{"formula": "SnTlF3", "sg": "R3c, No. 161", "xc": "DD-RSH-CAM with spin-orbit coupling", "computed band gap [eV]": 5.26}
{"formula": "LiLa3GeS7", "sg": "P63", "xc": "HSE", "computed band gap [eV]": 2.82, "experiment": "band gap 3.02 eV (hexagonal)"}